Compound  Symmetry  Case  Theory  Remark  Result
gaseous VOBr2  -  name: dibromooxovanadium  ωB97X-D3(BJ)  -  harmonic frequency ω_1 (of 6 modes, lowest first) 58 cm⁻¹; harmonic frequency ω_2 (of 6 modes, lowest first) 79 cm⁻¹; harmonic frequency ω_3 (of 6 modes, lowest first) 200 cm⁻¹; harmonic frequency ω_4 (of 6 modes, lowest first) 283 cm⁻¹; harmonic frequency ω_5 (of 6 modes, lowest first) 442 cm⁻¹; harmonic frequency ω_6 (of 6 modes, lowest first) 1167 cm⁻¹
diamond cubic Si  Fd-3m  Ge on Si's site next to interstitial C, charge +1, Cs symmetry, local vibrational mode: the 2nd highest of 2  PBEsol at r2SCAN's lattice  -  harmonic vibrational frequency (64-site supercell, single k-point) 893 cm⁻¹
OH-terminated α-cristobalite SiO₂(101) with 4.9 single Si-OH groups per nm²  -  band of the O-H stretch of hydrogen-bonded OH bonded to Si (the lower in wavenumber of 2 such; one mode per cell) at the reacting site after the step O-H* + SiMe2(NMe2)2 → O-SiMe2(NMe2)* + HNMe2, slab model with a cell area of 1.6 nm²  r2SCAN+rVV10  such values missed their lab check in r2SCAN+rVV10; the product may have lower forms  vibrational frequency in the harmonic approximation 2454 cm⁻¹; harmonic band position after H → D exchange 1811 cm⁻¹
gaseous BH3⁺  -  doublet, cation of: borane  ωB97X-D3(BJ)  -  harmonic frequency ω_1 (of 6 modes, lowest first) 580 cm⁻¹; harmonic frequency ω_2 (of 6 modes, lowest first) 866 cm⁻¹; harmonic frequency ω_3 (of 6 modes, lowest first) 1047 cm⁻¹; harmonic frequency ω_4 (of 6 modes, lowest first) 1860 cm⁻¹; harmonic frequency ω_5 (of 6 modes, lowest first) 2230 cm⁻¹; harmonic frequency ω_6 (of 6 modes, lowest first) 2877 cm⁻¹
GaN (gallium nitride)  -  nitrogen antisite on the gallium site (NGa), charge +2, Cs symmetry, local vibrational mode: the highest of 7, mainly a stretch of N-N  r2SCAN  -  vibrational frequency in the harmonic approximation 1153 cm⁻¹; harmonic LVM frequency (defect nitrogen as ¹⁵N instead of ¹⁴N) 1130 cm⁻¹; ω_harm (¹⁴N → ¹⁵N at an N 1.30 Å from the defect N) 1140 cm⁻¹
β-Si₃N₄(0001) with surface densities of 6.0 nm⁻² for NH₂ and 6.0 nm⁻² for NH  -  band of the bend of CH bonded to two C and Hf (mixed with the C-C stretch of CH bonded to two C and Hf; the highest in wavenumber of 5 such; 2 modes per cell) at the reacting site after the step N-H* + HfCp(NMe2)3 → N-Hf(C5H5)(NMe2)2* + HNMe2, slab model with a cell area of 1.5 nm²  PBEsol  such values missed their lab check in r2SCAN+rVV10; the product may have lower forms  harmonic freq. (intensity-weighted avg.) 1425 cm⁻¹
2H-MoS2  P63/mmc  O on S's site next to a vacancy of S, 2H polytype, at the measured lattice, charge 0, C3v symmetry, local vibrational mode: the 2nd highest of 2, 2-fold degenerate  PBEsol  may lie within the host's longitudinal optical band  vibrational frequency in the harmonic approximation 495 cm⁻¹
Ge (germanium)  -  oxygen–oxygen complex (Oᵢ–Oᵢ), at the measured lattice, charge 0, Cs symmetry, local vibrational mode: the 2nd highest of 4, shared by the defect's O and O  PBEsol  -  harmonic vibrational frequency (64-site supercell, single k-point) 710 cm⁻¹
monoclinic hafnium oxide  #14  hydrogen–aluminum complex (Hᵢ–Al_Hf), charge -2, C1 symmetry, local vibrational mode: the 2nd highest of 3  PBEsol at r2SCAN's lattice  -  vibrational frequency in the harmonic approximation 1281 cm⁻¹
beta-gallium oxide  #12  zinc–carbon complex (ZnGa–CO), charge +3, at a 4-fold site of Ga and a 3-fold site of O, C1 symmetry, local vibrational mode: the 2nd highest of 3  PBEsol at r2SCAN's lattice  its lab check passed, but had no case like this  vibrational frequency in the harmonic approximation 1355 cm⁻¹
4H-SiC  P63mc  C on Si's site next to Sc on Si's site, 4H polytype, charge 0, Cs symmetry, local vibrational mode: the 2nd highest of 4  r2SCAN  may lie within the host's longitudinal optical band  vibrational frequency in the harmonic approximation 979 cm⁻¹
gaseous SnCl(OH)⁺  -  doublet, cation of: chloro(hydroxo)tin  ωB97X-D3(BJ)  -  harmonic frequency ω_1 (of 6 modes, lowest first) 130 cm⁻¹; harmonic frequency ω_2 (of 6 modes, lowest first) 336 cm⁻¹; harmonic frequency ω_3 (of 6 modes, lowest first) 411 cm⁻¹; harmonic frequency ω_4 (of 6 modes, lowest first) 628 cm⁻¹; harmonic frequency ω_5 (of 6 modes, lowest first) 797 cm⁻¹; harmonic frequency ω_6 (of 6 modes, lowest first) 3794 cm⁻¹
clean Si0.75Ge0.25(001)-2×1  -  band of the Si-H stretch of SiH3 bonded to Si (one mode per cell) at the reacting site after the step SiH4(g) → SiH3* + H* (at the two atoms of one dimer (bare Si and bare Si)), slab model with a cell area of 2.4 nm²  PBEsol  the product may have lower forms  vibrational frequency in the harmonic approximation 2142 cm⁻¹
InGaZnO₄ (IGZO)  #10  nitrogen at an interstitial site (Nᵢ), Ga and Zn ordered in rows, charge +2, C1 symmetry, local vibrational mode: the highest of 3 found about its light atoms  HSE06 at r2SCAN's lattice  its lab check passed, but had no case like this; further local modes may be missing  vibrational frequency in the harmonic approximation 1246 cm⁻¹
bare (0001)-oriented Ru  -  band of the twist of CH2 bonded to C and three Ru (mixed with the wag of CH2 bonded to C and three Ru; one mode per cell) at the reacting site before the step Et* + H* → C2H6 (earlier: C2H6 dissociates at a bond to H), slab model with a cell area of 1.0 nm²  r2SCAN+rVV10  such values missed their lab check in r2SCAN+rVV10  vibrational frequency in the harmonic approximation 1365 cm⁻¹; harmonic band position after H → D exchange 1015 cm⁻¹
gaseous ZrOBr2⁻  -  doublet, anion of: dibromooxozirconium  ωB97X-D3(BJ)  -  harmonic frequency ω_1 (of 6 modes, lowest first) 42 cm⁻¹; harmonic frequency ω_2 (of 6 modes, lowest first) 59 cm⁻¹; harmonic frequency ω_3 (of 6 modes, lowest first) 160 cm⁻¹; harmonic frequency ω_4 (of 6 modes, lowest first) 200 cm⁻¹; harmonic frequency ω_5 (of 6 modes, lowest first) 290 cm⁻¹; harmonic frequency ω_6 (of 6 modes, lowest first) 927 cm⁻¹
α-Al₂O₃(0001) (hydroxylated, bridging OH: 15.3 nm⁻²)  -  band of the antisymmetric C-H stretch of CH3 bonded to N (the lower in wavenumber of 2 such; 2 modes per cell) at the reacting site after the step O-H* + SiMe2(NMe2)2 → O-SiMe2(NMe2)* + HNMe2, slab model with a cell area of 1.4 nm²  r2SCAN+rVV10  such values missed their lab check in r2SCAN+rVV10; the product may have lower forms  harmonic freq. (intensity-weighted avg.) 2991 cm⁻¹; band position with Morse anharmonic correction 2856 cm⁻¹; harmonic band position after H → D exchange 2214 cm⁻¹
gaseous SiS2⁺  -  doublet, cation of: silicon disulfide  ωB97X-D3(BJ)  -  harmonic frequency ω_1 (of 4 modes, lowest first) 130 cm⁻¹; harmonic frequency ω_2 (of 4 modes, lowest first) 163 cm⁻¹; harmonic frequency ω_3 (of 4 modes, lowest first) 422 cm⁻¹; harmonic frequency ω_4 (of 4 modes, lowest first) 631 cm⁻¹
bare AlN(10-10)  -  band of the symmetric C-H stretch of CH3 bonded to Al and Si (one mode per cell) at the reacting site after the step SiMe3(NMe2) → SiMe3* + NMe2*, slab model with a cell area of 0.9 nm²  PBEsol  the product may have lower forms  vibrational frequency in the harmonic approximation 2851 cm⁻¹
gaseous RhHCl2⁺  -  quartet, rearranged, cation of: dichlorohydridorhodium  ωB97X-D3(BJ)  -  harmonic frequency ω_1 (of 6 modes, lowest first) 28 cm⁻¹; harmonic frequency ω_2 (of 6 modes, lowest first) 93 cm⁻¹; harmonic frequency ω_3 (of 6 modes, lowest first) 231 cm⁻¹; harmonic frequency ω_4 (of 6 modes, lowest first) 447 cm⁻¹; harmonic frequency ω_5 (of 6 modes, lowest first) 552 cm⁻¹; harmonic frequency ω_6 (of 6 modes, lowest first) 2907 cm⁻¹
gaseous FeI3  -  name: iron triiodide  ωB97X-D3(BJ)  -  harmonic frequency ω_1 (of 6 modes, lowest first) 50 cm⁻¹; harmonic frequency ω_2 (of 6 modes, lowest first) 51 cm⁻¹; harmonic frequency ω_3 (of 6 modes, lowest first) 56 cm⁻¹; harmonic frequency ω_4 (of 6 modes, lowest first) 168 cm⁻¹; harmonic frequency ω_5 (of 6 modes, lowest first) 330 cm⁻¹; harmonic frequency ω_6 (of 6 modes, lowest first) 330 cm⁻¹
bixbyite In2O3  Ia-3  C on O's site next to C on O's site, charge +4, C1 symmetry, local vibrational mode: the 2nd highest of 6 found about its light atoms  HSE06 at r2SCAN's lattice  its lab check passed, but had no case like this; further local modes may be missing  vibrational frequency in the harmonic approximation 1261 cm⁻¹